Within r2SCAN molecular dynamics, the recoil ejection of Mg from the surface of MgO(100), initially bare, with O swapped for 2 F at 2.8 nm⁻² (kick along the outward normal to the Mg atom, which has 4 Mg-F bonds to the surface and is outermost, 1.41 nm² cell at 0 K, one trajectory after a recoil of 16.22 eV) is found to have a surface-normal KE of Mg (t = 46.64 fs) of 2.86 eV and a surface-normal KE of Mg (t = 56.58 fs) of 2.22 eV.